Computed values

Si on an Al site at the Σ7 (321)[-111] symmetric tilt grain boundary of CsCl-structured NiAl, one solute per 0.92 nm² of boundary area
functional: DFT (r2SCAN)
remark: not checked against measurements
ΔW<sub>sep</sub> per solute atom (Rice-Wang), solute at the most stable site of either fracture surface, negative for embrittlement: 0.04 eV
change in ideal work of separation per area, solute in its most stable free-surface site on either side: 0.01 J m⁻²
E<sub>seg</sub>^FS (substitutional in bulk NiAl → lowest-energy site on either fracture surface, negative = bound): -0.50 eV

interstitial Na in a-SiN:H with 20 at.% H, net charge +1, mean of the cells
functional: DD-PBE0 on r2SCAN geometries
remark: not checked against measurements; the glass is a bond-switching model; the guest binds to a flaw of the glass in some cells
migration barrier over 10 Å from the lowest-energy site: 1.26 eV

amorphous ZrO2 on amorphous Al2O3, Al atom (bonded to 1 H at 1.61 Å and 4 O at 1.79 to 1.96 Å; bonded to the added H; 1.1 Å into the amorphous Al2O3 from the interface) at interstitial H (charge -1; 2.0 Å into the amorphous Al2O3 from the interface) in a stack
functional: HSE06 ΔSCF
remark: atoms' shifts narrowly missed their lab check; one small model of the interface; includes a wider rearrangement of the stack; the frozen core made Al's shifts 12% off in test molecules
Al 2p BE shift vs. the same atom without the defect: -1.03 eV

gas-phase reaction PEt3 + HF → PEt2F + C2H6
functional: PBE0-D3(BJ)
ΔH_298K for the reaction: -54.2 kJ/mol
reaction entropy at 298 K and 1 bar: 17 J/(mol K)

the first transition state in the aqueous cleavage of the Si-O bond of Si(NH2)(OH)2-OSiH3 (a cluster model of silicon oxynitride) by water, 3 further explicit waters, in pure water, associative path; at this point: Si-O forms and 2 H transfers
functional: ωB97M-V/SMD//B3LYP-D4
Wiberg index of the scissile Si–O bond to the leaving group: 0.67
intrinsic atomic orbital partial charge on the central silicon atom: 1.85 e
IAO charge on the leaving O: -1.03 e
Wiberg bond index of the forming Si–O bond: 0.39

WOCl<sub>4</sub>(AsH<sub>3</sub>) → WOCl<sub>4</sub> + AsH<sub>3</sub> (gas phase)
functional: r2SCAN-D4//ωB97X-D3(BJ)
remark: not checked against measurements
energy required to break the bond at T = 0 K: 0.27 eV

amorphous SiO<sub>2</sub> surface bearing 4.1 OH groups per nm², reaction WF6 → WF5* + F* at a full inhibitor layer of (dimethylamino)trimethylsilane (bound by SiMe3(NMe2) + H* → SiC3H9* + C2H7N; 2.8 per nm²), less one molecule per cell,, surface cell area 1.45 nm²
functional: rev-vdW-DF2//r2SCAN+rVV10
remark: not checked against measurements; an unconfirmed saddle; one patch of a glass that a learned potential made; the slab has a lower form
ΔE‡ relative to the separated reactants: 0.49 eV
ΔE‡ (from the adsorbed state): 0.80 eV
ΔE<sub>TS</sub>, inhibited minus uninhibited surface, each at its best site: -0.06 eV

InGaZnO<sub>4</sub> (amorphous), Zn atom (bonded to 6 O; 3.46 Å from the defect) at an O vacancy (charge 0; the missing O was bonded to 2 In and 2 Ga; nearest metals In at 1.6 Å, Ga at 2.0 Å, Ga at 2.4 Å, In at 2.6 Å and Zn at 2.9 Å)
functional: HSE06 on r2SCAN geometries
remark: such values missed their lab check; a learned potential made the glass
zinc-67 quadrupolar coupling C_Q: -12.8 MHz

gas-phase dissociation n-C4H10 → nBu + H, parent molecule: butane
functional: PBE0-D3(BJ)//ωB97X-D3(BJ)
remark: not checked against measurements
energy required to break the bond at T = 0 K: 4.13 eV

the gas-phase reaction AlMeCl2(NHMe2) → AlMeCl2 + HNMe2
functional: a collision-limit estimate on PBE0-D3(BJ)
remark: not checked against measurements
log10(k∞,max/s⁻¹) at 200 °C: 1.6
log10(k∞,max/s⁻¹) at 300 °C: 4.5
log10(k∞,max/s⁻¹) at 400 °C: 6.6

splitting of the Ge-Ge bond by aqueous F⁻ in the GeH(GeH<sub>3</sub>)F-GeH<sub>3</sub> cluster representing germanium, 3 additional explicit water molecules, 1 M etchant, associative mechanism
functional: ωB97M-V/SMD//B3LYP-D4
remark: this method missed its lab check; in ωB97M-V/SMD it lies below a neighboring minimum, so is no barrier from that side
Gibbs energy of the second transition state relative to the separated reactants (Ge-O forms and Ge-Ge breaks, 25 °C): 117.4 kJ/mol

SiGe (F-43m) with Tl replacing 3.12% of the Ge atoms (7.3×10²⁰ cm⁻³), ordered alloy, periodic dopants in charge state q = 0, undoped lattice parameters from r2SCAN, w/o SOC
functional: TASK on r2SCAN geometries
remark: not checked against measurements
impurity potential seen by holes 0.34 eV from E<sub>V</sub> at a crystal momentum transfer of 0.57 Å⁻¹ (rms matrix element × V<sub>cell</sub>): 140 eV Å³